Computed values

Compound  Space group  Case  Functional  Remark  Result
the reaction Ir(EtCp)(chd)* → Ir(EtCp)* + chd* on Ir(100)  -  chd: 1,3-cyclohexadiene  harmonic transition-state theory on RPBE//rev-vdW-DF2  a much lower path may exist; DFT didn't follow the whole path  log10 of the backward rate constant in s⁻¹ (300 °C, per site at unit coverages) -48.7; log10 of the reaction probability per collision from the gas (300 °C) -37.7
near-interfacial As vacancy in the Al₂O₃/GaAs(001) heterostructure (Ga-terminated substrate)  -  7.6 Å deep in GaAs, measured from interface 1 (upper cation-terminated (001) face of GaAs against Al₂O₃), 4 Ga neighbours  DFT-HSE06  one site in one model; one charge is only metastable; the defect moves or rebonds away from this site; not converged with the cell's size; this method missed its lab check  transition level above valence band of GaAs (-1/-2) 1.26 eV; transition level below conduction band of GaAs (-1/-2) -0.01 eV; transition level above valence band of amorphous Al2O3 (-1/-2) 3.99 eV; transition level below conduction band of amorphous Al2O3 (-1/-2) 1.45 eV
clean platinum (111) surface  -  ordered monolayer of the phosphonic acid C11H26NO3P (R-PO(OH)2 → RPO3H* + ½ H2, R = 11-aminoundecyl), 5 × 10¹⁴ molecules/cm², 1 per cell  r2SCAN+rVV10 on rev-vdW-DF2 geometries  this kind of calculation missed its lab check; such changes were mostly too negative; includes a rearrangement of the surface  change in work function on coating -3.20 eV
BP  F-43m  in tension along [111], other stresses relaxed  DFT-r2SCAN  -  strain energy (at 15% tensile strain) 252.2 meV/atom; strain energy (at 17.5% tensile strain) 317.1 meV/atom
indium gallium oxide (amorphous, 1 In per 2 Ga)  -  O atom (neighbours Ga at 1.91 Å (which has 4 O), Ga at 1.92 Å (5 O), In at 2.18 Å (6 O); 3.41 Å from the defect) at an O vacancy (charge +2; the missing O was bonded to 4 In; nearest metals In at 2.0 Å, In at 2.2 Å, In at 2.5 Å, Ga at 3.2 Å and In at 3.5 Å)  LAK with a full core hole on r2SCAN geometries  such values missed their lab check; a learned potential made the glass; includes a lasting rearrangement of the glass  shift of the onset of the O K-edge absorption (relative to the same atom without the defect) -0.23 eV; shift of the centroid of the O K-edge absorption (relative to the same atom without the defect) -0.25 eV
Pd2Si  P-62m  dissolved Be, rich limits set by the pure elements or spontaneous vacancies, ignoring other compounds  RPBE on r2SCAN geometries  not checked against measurements  equilibrium activation energy of diffusion as an interstitial, from its most stable site (Pd-rich) 2.71 eV; equilibrium activation energy of diffusion as an interstitial, from its most stable site (Si-rich) 1.54 eV
a-SiO₂ surface with 4.1 Si-CH₃ moieties per nm²  -  one impact of a neutral 15 eV Ar atom, along the normal, aimed 0.1 Å from the highest Si atom, closest distance of the line 1.28 Å to H 1.7 Å above the top and 1.40 Å to C 0.8 Å above the top, with the slab at 0 K, depths taken from the host's highest atom, positive beneath, negative above  r2SCAN molecular dynamics  one trajectory, not a mean; a learned potential made the glass  distance from the projectile to its nearest atom (at 46.3 fs) 1.79 Å; distance from the projectile to its nearest atom (at 68.8 fs) 2.46 Å; distance from the projectile to its nearest atom (at 86.8 fs) 3.29 Å; distance from the projectile to its nearest atom (at 104.5 fs) 2.90 Å; distance from the projectile to its nearest atom (at 139 fs) 2.92 Å; distance from the projectile to its nearest atom (at 155.5 fs) 3.41 Å
dissociation of adsorbed MoI₄ into adsorbed MoI₃ and I on the Cl-covered, Si-terminated Mo₃Si(110) surface (7.4 Cl nm⁻²)  -  slab cell with a surface area of 1.35 nm²  rev-vdW-DF2  this method missed its lab check on clean surfaces' barriers; the layer rearranges into a higher form than its reference, and a lower one may exist; any barrier to entering the layer is left out  energy of the transition state relative to the gas-phase reactant -0.81 eV
ordered ZnSe₀.₂₅S₀.₇₅  P4̄3m  S-site Si, chemically ordered alloy  G0W0@r2SCAN + r2SCAN relaxation energies  the host's gap may be too narrow; not converged with the cell's size; not checked against measurements  transition level above valence band (-1/-2) 2.70 eV
(CH₃)₃CNH₂(ads) on Rh(111) with an initial EtCp coverage of 1.9 per nm²  -  slab cell with a surface area of 1.57 nm²  RPBE//rev-vdW-DF2  the same calculation in rev-vdW-DF2 missed its lab check on clean surfaces  adsorption energy (negative if bound) -0.18 eV
fluorite calcium fluoride  -  defect pair of Ca-site Na and a F vacancy, lowest-energy configuration for each charge state  DFT-HSE06  the supercell may bias an open shell's anisotropy; not checked against measurements  change in formation energy at a hydrostatic volume change of -1.5% (charge -1, Fermi level at the valence band top) 42 meV; change in formation energy at a hydrostatic volume change of +1.5% (charge -1, Fermi level at the valence band top) -49 meV; change in formation energy at -2% biaxial strain in the (001) plane in the most favourable orientation (charge -1, Fermi level at the valence band top) -2 meV; change in formation energy at +2% biaxial strain in the (001) plane in the most favourable orientation (charge -1, Fermi level at the valence band top) -230 meV; change in formation energy at -1% strain under uniaxial stress along [110] in the most favourable orientation (charge -1, Fermi level at the valence band top) 3 meV; change in formation energy at +1% strain under uniaxial stress along [110] in the most favourable orientation (charge -1, Fermi level at the valence band top) -28 meV
regular Si-Si bond with an added F atom near the SiO₂/relaxed Si₀.₂₅Ge₀.₇₅(001) interface  -  in the Si₀.₂₅Ge₀.₇₅, 0.7 Å away from interface 2  TASK  one site in one model; one charge is only metastable; the passivant doesn't stay bonded at the defect; the defect moves or rebonds away from this site; the same calculation in HSE06 missed its lab check  transition level above valence band of Si0.25Ge0.75 (+1/-1) -0.08 eV; transition level above valence band of Si0.25Ge0.75 (0/-1) -0.26 eV
P21/c monoclinic phase of ZrO₂ with Ca dopants on 3.12% of cation sites and Nb co-dopants on 6.25%  -  cell and ions relaxed to zero stress, single Zr₂₉Nb₂CaO₆₄ SQS cell  DFT (LDA)  not checked against measurements  energy relative to the polar Pca21 phase -36.9 meV per formula unit
clean (100) surface of MgO  -  surface O atom (bonded to 4 Mg, and to Si of the adsorbate; 0.7 Å above the adsorbate-free surface's top heavy atom) beside the adsorbed product of the step Si2Cl6 → SiCl3* + SiCl3* (SiCl3 = trichlorosilyl), coverage 0.71 × 10¹⁴ cm⁻²  PBEsol ΔSCF on r2SCAN+rVV10 geometries  its lab check passed, but had no case like this; the product may have lower forms  core-level O 1s binding energy (from the vacuum level of the adsorbate-free surface, calibrated to one measured line) 536.48 eV; core-level O 1s binding-energy shift (relative to the substrate's own line) 2.44 eV
indium zinc oxide (amorphous, 5 In per 1 Zn)  -  O atom (bonded to 3 In and 1 Zn; 2.72 Å from the defect) at interstitial H (charge -1; as H on metal; nearest metals In at 1.9 Å, In at 2.0 Å, Zn at 2.7 Å, In at 3.2 Å and In at 3.4 Å)  DFT-r2SCAN  such values missed their lab check; a learned potential made the glass; usually not the lowest form at this charge  quadrupole coupling C_Q of ¹⁷O 1.76 MHz; field-gradient asymmetry η 0.42
baddeleyite-type hafnia  -  defect pair of Hf-site Ti and N at an interstitial site, μ_tot(q = -1) = 0 μB, μ_tot(q = -2) = 1 μB, q = -2 in a metastable atomic configuration  DFT-HSE06  one charge is never the lowest (negative U); one vibration describes it poorly; such values missed their lab check  Huang Rhys factor (charge -1, from the geometry of charge -2) 37; effective phonon energy (charge -1, along the -1/-2 configuration coordinate) 24 meV; Huang Rhys factor (charge -2, from the geometry of charge -1) 30; effective phonon energy (charge -2, along the -1/-2 configuration coordinate) 28 meV
freestanding (110)-oriented rutile SnO₂ (P42/mnm) film 6 cation layers thick  -  dopants in the second cation layer: 1 Ge for Sn in a bare 2×1 cell of 43 Å²  PBEsol on r2SCAN+rVV10 geometries  the same calculation in r2SCAN+rVV10 missed its lab check  segregation energy from the film's middle (negative if favorable) -0.064 eV per Ge
otherwise uncovered germanium (001) surface with 2×1 periodicity  -  reaction CH(CH3)2* → H* + C3H6(g) (β-hydride elimination; the group's β H atom goes to a surface Ge atom that is two bonds from its site) at the two atoms of one dimer (Ge-CH(CH3)2 and Ge-H), in-plane supercell area 2.56 nm²  transition-state theory on rev-vdW-DF2//r2SCAN+rVV10  not checked against measurements; the products lie above the transition state  log10 of the rate constant of crossing the barrier in s⁻¹ (300 °C) 0.1; log10 of the rate constant of crossing the barrier in s⁻¹ (400 °C) 2.0; log10 of the rate constant of crossing the barrier in s⁻¹ (500 °C) 3.5
clean ruthenium (101̄0) surface  -  ordered monolayer of the carboxylic acid C13H26O2 (R-COOH → RCOO* + ½ H2, R = dodecyl), 3.49 × 10¹⁴ molecules/cm², 2 per cell  optB88-vdW on rev-vdW-DF2 geometries  this kind of calculation missed its lab check; such changes were mostly too negative; noisy by about 0.05 eV  change in work function on coating -1.19 eV
rutile stannic oxide  -  defect pair of Sn-site Zn and Sn-site Zn, charge -3, spin 1/2, about Cs symmetry, nucleus: Sn with 6 O at 2.02 to 2.09 Å, 4.84 Å from the atom with the most spin, mean of 2 alike  r2SCAN on HSE06 geometries  the isotropic part lacks core polarization  isotropic ¹¹⁹Sn hyperfine coupling a 15.3 MHz; axial ¹¹⁹Sn hyperfine coupling b (A∥ = a + 2b) -0.79 MHz
monoclinic ZrO2  P21/c  vanadium (V, which isn't a vacancy) on Zr's site, charge 0, spin 1/2, about C1 symmetry, nucleus: V with 6 O at 1.76 to 2.35 Å, part of the defect and with the most spin  DFT-HSE06  -  net spin on the atom (in its Voronoi cell) 1.005 electrons; net s spin on the atom (in its PAW sphere) 0.007 electrons; net p spin on the atom (in its PAW sphere) 0.007 electrons; net d spin on the atom (in its PAW sphere) 0.984 electrons
AlN(0001) with 3/4 ML of F (1 ML = one per top-layer Al atom)  -  C atom (bonded to 3 H and C; C-C 1.48 Å) of intact adsorbed acetylacetone (enol), coverage 1.00 × 10¹⁴ cm⁻²  PBEsol ΔSCF on r2SCAN+rVV10 geometries  not checked against measurements; the slab has an unscreened polarization field; a bond of the surface opens  core-level C 1s binding-energy shift (relative to C bonded to 3 H and C in gaseous Hacac, 1.49 Å from its heavy neighbour) 0.05 eV
α-AlF₃(011̄2) plus one AlF₃ unit  -  ligand transfer F* + Ga(NMe2)3 → NMe2* + GaF(NMe2)2, which hands NMe2 to the added Al atom (originally bonded to 5 F), 1.92 nm² slab cell  r2SCAN+rVV10  not checked against measurements; the product has a lower form  reaction energy (from the separated reactants to the separated products) 0.75 eV; desorption energy of the gaseous product 3.03 eV
HfSiO4  I41/amd  B on Si's site next to Ti on Hf's site, in its lowest form at each charge  DD-r2SCAN  not checked against measurements  relaxation volume (charge -1, Fermi level at the valence band top) -11.4 Å³; relaxation volume (charge -1, Fermi level at the conduction band bottom) -15.3 Å³; slope of the formation energy with tensile biaxial strain in the (001) plane (charge -1, Fermi level at the valence band top) 247 meV/%; slope of the formation energy with tensile strain under uniaxial stress along [100] (charge -1, Fermi level at the valence band top, minimum over orientations) 112 meV/%; slope of the formation energy with tensile strain under uniaxial stress along [100] (charge -1, Fermi level at the valence band top, maximum over orientations) 122 meV/%